{"compound": "Ti3IrSi4", "space_group": "Pm", "system": "neutral Si-on-Ir antisite, 32-atom cell, from the pure elements", "method": "PET-OMAD-S (machine-learned potential)", "defect formation enthalpy ΔHf [eV]": 2.49}
{"compound": "SiC", "space_group": "Imm2", "system": "neutral C vacancy, under -3% of biaxial strain in the (110) plane, 32-atom cell, C-rich", "method": "DFT (PBEsol)", "defect formation enthalpy ΔHf [eV]": 4.06}
{"compound": "C15 Zn2Hf", "system": "neutral vacant zinc site, 24-atom host supercell, Hf-rich regime", "method": "PET-OMat-S (machine-learned potential)", "defect formation enthalpy ΔHf [eV]": 1.36}
{"compound": "ordered Zr0.5Ti0.5S2", "space_group": "#164", "system": "neutral sulfur interstitial, +1% biaxial (0001) strain, 24-atom supercell, elemental reference states", "method": "PBE+D3(BJ)", "defect formation enthalpy ΔHf [eV]": 0.92}
{"compound": "Mo2SSe2Te", "space_group": "P3m1", "system": "neutral Te-on-Se antisite (site 1 of 2), 24-atom cell, from the pure elements", "method": "DFT-LDA", "remark": "doubtful: it includes the strain energy of another functional's geometry", "defect formation enthalpy ΔHf [eV]": 0.67}
{"compound": "rock-salt ScN", "space_group": "Fm-3m", "system": "neutral N vacancy, 54-atom cell, Sc-rich", "method": "PET-OMat-S (machine-learned potential)", "defect formation enthalpy ΔHf [eV]": -0.65}
{"compound": "ordered Sn0.25Si0.25Ge0.5", "space_group": "#115", "system": "neutral vacant silicon site, vs. pure elements, 32 atoms/cell", "method": "MACE-MPA-0 (machine-learned potential)", "defect formation enthalpy ΔHf [eV]": 1.17}
{"compound": "ordered CuIn0.5Ga0.5S2", "space_group": "#82", "system": "neutral vacant copper site (site 1 of 2), vs. pure elements, 32 atoms/cell", "method": "DFT (PBE)", "defect formation enthalpy ΔHf [eV]": 0.73}
{"compound": "Ge3C", "space_group": "P3m1", "system": "neutral Ge vacancy (site 4 of 6), 32-atom cell, C-rich", "method": "DFT (PBEsol)", "defect formation enthalpy ΔHf [eV]": 0.61}
{"compound": "Li2Si", "space_group": "R-3m", "system": "neutral Li vacancy (11-fold site), 24-atom cell, Si-rich", "method": "r2SCAN meta-GGA", "defect formation enthalpy ΔHf [eV]": 0.83}
{"compound": "Ge2SiN4", "space_group": "I-42d", "system": "neutral Si vacancy, 28-atom cell, from the pure elements", "method": "DFT (PBE)", "defect formation enthalpy ΔHf [eV]": 9.97}
{"compound": "VTiSi4", "space_group": "#13", "system": "neutral vacant silicon site (next to 5 Si, 2 Ti and 3 V), vs. pure elements, 24 atoms/cell", "method": "DFT (PBEsol)", "remark": "doubtful: it includes the strain energy of another functional's geometry", "defect formation enthalpy ΔHf [eV]": 2.28}